Simulation summary

orthorhombic BaMg2Ti2O7 (space group No. 35) by rigid-ion Morse (force field) => shear modulus (Hill average) 63.87 GPa, Young's modulus (Hill average) 163.9 GPa, highest zone-centre vibration of the computed cell 820.8 cm⁻¹, Poisson's ratio (Hill average) 0.283, longitudinal speed of sound in a polycrystal 6.806 km/s, transverse speed of sound in a polycrystal 3.743 km/s